First-principles data

Fe$_2$O$_2$(TeO$_3$) [P2$_1$/c], (11$\bar{1}$) surface plane / r2SCAN+U / E$_{surf}$: 0.76 J m⁻²
Ta$_2$Nb$_3$C$_4$ [C2/m], (31$\bar{2}$) surface plane / r²SCAN / E$_{surf}$: 1.92 J m⁻²
ZnScGaO$_4$ [Imma], (211) surface plane / r²SCAN / E$_{surf}$: 1.41 J m⁻²
TmIr$_2$ [Fd$\bar{3}$m], (331) surface plane / r²SCAN / E$_{surf}$: 2.20 J m⁻²
CuAl [Pm$\bar{3}$m], (210) surface plane / r²SCAN / E$_{surf}$: 1.11 J m⁻²
Sr2PdIn6 [P-3m1], (21-30) surface / r²SCAN / E$_{surf}$: 0.64 J m⁻²
Fe$_2$MnAl [I4/mmm], (112) surface plane / r²SCAN / E$_{surf}$: 1.90 J m⁻²
PrNi$_2$Si$_2$ [I4/mmm], (001) surface plane, no spin / r²SCAN / E$_{surf}$: 1.62 J m⁻²